Calculated properties

HSE06 + SOC gives the interface of SiSn (Sn fraction 0.09375) with SiGe (Ge fraction 0.25) grown on Si(001) (remark: the electron barrier from the first layer into the second missed its lab check) a VBO (Si0.90625Sn0.09375 − Si0.75Ge0.25) of 0.071 eV. HSE06 + SOC predicts that electrons in the conduction band of Mo2TeSe2S (space group P3m1) has a thermopower S with 1e+18 carriers/cm³ at room temperature of 19 μV/K and a thermopower S with 1e+21 carriers/cm³ at room temperature of -6 μV/K. r²SCAN+rVV10 shifted to the HSE06 gap gives C19H20INO3 (space group P1) a n(589 nm) of 2.63. r²SCAN with HSE06 band edges predicts that Mn on Zn's site in stannite CuZn2InS4 (space group I-42m) (in the growth that favours it most) has a defect formation energy E^f for a mid-gap Fermi level of 0.06 eV. r2SCAN predicts that Mo4Mn (space group I4/m) has a Curie–Weiss temperature of 132 K. r2SCAN predicts that Zr4FePt (space group I422) has a Curie point temperature of 189 K, a mean-field ordering temperature of 291 K, a Curie–Weiss temperature of 291 K and an energy span of the magnon dispersion of 133 meV. r²SCAN + SOC gives Hf3Zr3FeGa2 (space group P-62m) a magnetocrystalline anisotropy K of 0.033 MJ/m³ and a magnetocrystalline energy of 0.036 meV per magnetic atom. HSE06 predicts that F_{Te} in CuCdAlTe3 (space group Cm) (Wyck. 2a, frac. coords. 0.83 0 0.61) has a trap level Et − Ev (+/-) of 0.76 eV and a trap depth Ec − Et (+/-) of 0.75 eV.